DFT results

r2SCAN+D3(BJ) run on niobium molybdenum sulfide NbMoS₄ (#6) (remark: doubtful: the cell and its end members may not have kept one structure) finished: excess enthalpy over a mechanical mixture of R3m MoS₂ and R3m NbS₂ = 6.375 meV per atom